[HISS] interstitial H near the interface of SiO2 on relaxed Si0.5Ge0.5(001), 8.6 Å into the Si₀.₅Ge₀.₅ from interface 1, 2 Si neighbours at charge +1, 1 Si at charge -1 (remark: one site in one model; shallow levels aren't counted): stable charge state at the VBM of Si₀.₅Ge₀.₅ = 1 e, equilibrium charge state with E_F at the conduction band edge of Si₀.₅Ge₀.₅ = -1 e
[DFT-r2SCAN] V_Si near the fully strained Si₀.₅Ge₀.₅/Si(001) heterointerface, 4.8 Å on the Si side of interface 1, site bonded to 4 Si atoms (remark: one site in one model; shallow levels aren't counted): stable charge state at the VBM of Si₀.₅Ge₀.₅ = 0.00 e, equilibrium charge state with E_F at the conduction band edge of Si₀.₅Ge₀.₅ = -2 e